hybrid DFT (HSE06) run on beta-gallium oxide [C2/m], substitutional Tc on the Ga site, most stable geometry for each charge state (remark: the supercell may bias an open shell's anisotropy; not checked against measurements) finished: change in formation energy at a hydrostatic volume change of -1.5% (charge +2, Fermi level at the valence band top) = 58 meV, change in formation energy at a hydrostatic volume change of +1.5% (charge +2, Fermi level at the valence band top) = -58 meV, change in formation energy at -2% biaxial strain in the (001) plane (charge +2, Fermi level at the valence band top) = 62 meV, change in formation energy at +2% biaxial strain in the (001) plane (charge +2, Fermi level at the valence band top) = 103 meV, change in formation energy at -1% strain under uniaxial stress along [100] (charge +2, Fermi level at the valence band top) = -17 meV, change in formation energy at +1% strain under uniaxial stress along [100] (charge +2, Fermi level at the valence band top) = 19 meV
harmonic transition-state theory on r2SCAN+rVV10//rev-vdW-DF2 run on elementary step WCl6* + Zn* → WCl5* + ZnCl* on W(110) (remark: the same calculation in rev-vdW-DF2 missed its lab check on barriers; only an estimate, as no saddle converged) finished: log10 of the forward rate constant in s⁻¹ (200 °C, per site at unit coverages) = 11.5, log10 of the forward rate constant in s⁻¹ (300 °C, per site at unit coverages) = 11.7, log10 of the forward rate constant in s⁻¹ (400 °C, per site at unit coverages) = 11.8, log10 of the backward rate constant in s⁻¹ (300 °C, per site at unit coverages) = -18.9